DFT (r2SCAN) gives MgTiNiPt (F-43m) a Ti 3d partial density of states at the Fermi level per eV per Ti atom of 0.50, a Ni 3d partial density of states at the Fermi level per eV per Ni atom of 0.26 and a Pt 5d partial density of states at the Fermi level per eV per Pt atom of 0.16.

DFT (r2SCAN) gives ScZr₂In (P4/mmm) a Sc 3d partial density of states at the Fermi level per eV per Sc atom of 0.82, a Zr 4d partial density of states at the Fermi level per eV per Zr atom of 1.10, an In 5s partial density of states at the Fermi level per eV per In atom of 0.006 and an In 5p partial density of states at the Fermi level per eV per In atom of 0.15.

DFT (r2SCAN) predicts that Mn₂RhN (R3m) has a Mn 3d partial density of states at the Fermi level per eV per Mn atom of 0.37, a Rh 4d partial density of states at the Fermi level per eV per Rh atom of 0.73 and a N 2p partial density of states at the Fermi level per eV per N atom of 0.20.

DFT (r2SCAN) predicts that V₃Mo₂Ru (Cmmm) has a V 3d partial density of states at the Fermi level per eV per V atom of 0.45, a Mo 4d partial density of states at the Fermi level per eV per Mo atom of 0.53 and a Ru 4d partial density of states at the Fermi level per eV per Ru atom of 0.40.